Calculated properties

r²SCAN predicts that a Zn atom (bonded to 4 O; 3.51 Å from the defect) at interstitial H (charge -1; as H on metal; nearest metals Zn at 1.6 Å, Zn at 2.6 Å, Ga at 2.7 Å, Zn at 3.1 Å and In at 3.1 Å) in low-density amorphous InGaZnO$_{4}$ (5.24 g/cm³) (remark: such values missed their lab check; a learned potential made the glass; usually not the lowest form at this charge) has a zinc-67 quadrupolar coupling C_Q of 25.4 MHz and a η (EFG) of 0.71.